Simulation summary

According to r2SCAN+rVV10, interstitial Ti in ordered GeSe0.75S0.25 [P-1] (ordered phase of the alloy) (remark: the spin is unsure; a lower state may be missing) has an on-site magnetic moment of Ti in the +3 charge state, integrated over the PAW sphere of 0.82 μB, an on-site magnetic moment of Ti in the +2 charge state, integrated over the PAW sphere of 1.19 μB, an on-site magnetic moment of Ti in the 0 charge state, integrated over the PAW sphere of 1.13 μB, an on-site magnetic moment of Ti in the -1 charge state, integrated over the PAW sphere of 0.77 μB and an on-site magnetic moment of Ti in the -2 charge state, integrated over the PAW sphere of 1.21 μB.